OH⁻-mediated Ga–P bond scission in the GaP model cluster Ga(OH)<sub>2</sub>(H<sub>2</sub>O)-PH<sub>2</sub> in water, 4 additional explicit water molecules, 1 M etchant, hydrolysis; ωB97M-V/C-PCM//B3LYP-D4 (remark: this method missed its lab check; includes the metal's uptake of water; the metal may hold too few waters); Gibbs energy change ΔG for forming the prereaction complex from the separated reactants at 25 °C -72.5 kJ mol⁻¹; Gibbs energy of the intermediate relative to the separated reactants (with the bond broken and no new group other than water on the metal, 25 °C) 7.1 kJ/mol; relative free energy of the product complex (PC) at 25 °C, with the sum of the isolated reactants set to zero -73.5 kJ mol⁻¹
N on O's site in amorphous In-Ga-Zn oxide (In:Ga:Zn = 2:2:1), at an O site originally bonded to Ga at 1.82 Å, Ga at 1.86 Å, Zn at 1.95 Å; HSE06 (relaxed in HSE06) (remark: a learned potential made the glass; not checked against measurements, and a related check on crystals missed; one site in one model); effective correlation energy U_eff 0.80 eV
the gas-phase dissociation Zn(NHMe)2 → Zn(NHMe) + NHMe; B2GP-PLYP-D3(BJ)//ωB97X-D3(BJ) (remark: not checked against measurements); 0 K bond dissociation energy 3.25 eV
a-In–Ga–Zn–O with cation ratio In:Ga:Zn = 5:1:3, O atom (bonded to 2 In and 2 Zn; 2.77 Å from the defect) at an O vacancy holding one H (charge -1; as H on metal; the missing O was bonded to 3 In and 1 Zn; nearest metals In at 1.7 Å, Zn at 2.1 Å, In at 2.5 Å, In at 2.6 Å and In at 3.4 Å); DFT-r2SCAN (remark: not checked against measurements; a learned potential made the glass; it may ionize in a larger cell; metals trap two of the electrons, and in HSE06 such forms are almost never as stable as charge +1; without the cell's charged background, about 0.2 eV higher per unit of positive charge; with the core hole its sign may differ); ΔE<sub>B</sub>(O 1s, initial state) with respect to the pristine-film O average 0.24 eV; O 1s binding energy shift without final-state effects, relative to the same atom in the absence of the defect -0.01 eV
ZB InP, Si<sub>In</sub>–P<sub>In</sub> center, charge +1, Cs symmetry, local vibrational mode: the 6th highest of 10 found about its light atoms, in a phonon gap; DFT-r2SCAN (remark: its lab check passed, but had no case like this; the defect has a further local mode, which wasn't calculated; further local modes may be missing); harmonic vibrational frequency shift on substituting ³⁰Si for the defect's ²⁸Si -1.2 cm-1
free pair of neutral oxygen and indium atoms, lowest electronic state found, relative to the separated-atom limit; scalar-relativistic MP2 (remark: not checked against measurements); interaction energy ΔE<sub>int</sub> at 0.5 Å 800.7 eV; interaction energy ΔE<sub>int</sub> at 0.6 Å 443.6 eV; interaction energy ΔE<sub>int</sub> at 0.7 Å 257.5 eV; interaction energy ΔE<sub>int</sub> at 0.8 Å 155.3 eV; interaction energy ΔE<sub>int</sub> at 0.9 Å 96.06 eV; interaction energy ΔE<sub>int</sub> at 1 Å 59.70 eV
amorphous InGaZnO4, Ga atom (bonded to 4 O at 1.79 to 1.94 Å), defect-free, quenched sample 5; LAK on r²SCAN geometries (remark: such values missed their lab check; a learned potential made the glass); ⁷¹Ga quadrupole coupling constant (C_Q) 25.0 MHz
gas-phase DEA channel Os(OH) + e⁻ → Os⁻ + OH; ωB97M-V//ωB97X-D3(BJ) (remark: not checked against measurements); 0 K thermochemical threshold energy 2.82 eV
substitutional Cl at the O site in amorphous Ga<sub>2</sub>O<sub>3</sub>, at an O site with original Ga–O bond lengths of 1.90, 1.90 and 1.98 Å; HISS (remark: a learned potential made the glass; not checked against measurements; one site in one model); E<sub>c</sub> − ε(+/-) 0.10 eV
clean NiAl(110) surface, O atom (in CO; bonded to C) of reacted W(CO)6 (split into C5O5W (on Al and Ni) and CO (on Ni)), coverage 1.08 × 10¹⁴ cm⁻²; PBEsol ΔSCF on r²SCAN+rVV10 geometries (remark: its lab check passed, but had no case like this; other products may be lower); O 1s core-level binding energy (CLBE, Fermi-level reference, aligned to one measured peak) 532.37 eV
clean C54-TiSi<sub>2</sub>(001) surface, inhibitor layer of butylphosphonic acid (bound by BuPO3H2 → PC4H10O3* + H*), 1.57 nm² supercell, coverage of 0.6 molecules/nm²; r²SCAN+rVV10 (remark: sensitive to the site; the slab has a lower form); electronic work function (eWF) 3.42 eV
Si<sub>0.5</sub>Ge<sub>0.5</sub>(100)-(2×1) with one Cl on each dimer atom, after exchanging 3.3 Cl per nm² for F, reaction Cl(surface) + HF(g) → F(surface) + HCl(g), 1.23 nm² supercell; HSE06//r²SCAN+rVV10 (remark: r2SCAN+rVV10 missed its lab check on metals; one random arrangement of the alloy); integral reaction energy at this coverage, averaged from zero coverage -0.19 eV; average ΔE of reaction over the coverage range from 1.6 per nm² to the present coverage -0.19 eV
N_O with added F near the a-Al<sub>2</sub>O<sub>3</sub>/a-InGaZnO<sub>4</sub> interface, within non-crystalline InGaZnO<sub>4</sub>, 6.5 Å from interface no. 1; DFT-r2SCAN (remark: one site in one model; includes a wider rearrangement of the stack; not checked against measurements); F binding energy at fixed charge state q = +2 (free-atom reference, positive = bound) 2.77 eV; F binding energy at fixed charge state q = 0 (free-atom reference, positive = bound) 3.95 eV
reaction Ir(C2H4)2Cp(g) + 9 HCOOH(g) → Ir(s) + 18 CO(g) + 31/2 H2(g); optB88-vdW//rev-vdW-DF2 (remark: this method missed its lab check, putting depositions too far uphill); reaction energy (electronic) 19.47 eV; Gibbs reaction energy at 200 °C, all gases at 1 bar each 0.10 eV; Gibbs reaction energy at 300 °C, all gases at 1 bar each -3.12 eV; Gibbs reaction energy at 400 °C, all gases at 1 bar each -6.36 eV
dissociative electron ionisation of an isolated GeF molecule into Ge⁺, neutral F and 2 outgoing electrons; ωB97M-V//ωB97X-D3(BJ) (remark: not checked against measurements); 0 K thermochemical threshold energy 12.93 eV
EtCpH(ads) on Co(0001), EtCpH: 1-ethylcyclopentadiene; optB88-vdW//rev-vdW-DF2 (remark: the same calculation in rev-vdW-DF2 missed its lab check on binding energies); adsorption Gibbs free energy ΔG<sub>ads</sub>(T, p) at T = 200 °C and p = 10 Pa, harmonic approximation -0.28 eV; adsorption Gibbs free energy ΔG<sub>ads</sub>(T, p) at T = 300 °C and p = 10 Pa, harmonic approximation 0.01 eV; adsorption Gibbs free energy ΔG<sub>ads</sub>(T, p) at T = 400 °C and p = 10 Pa, harmonic approximation 0.30 eV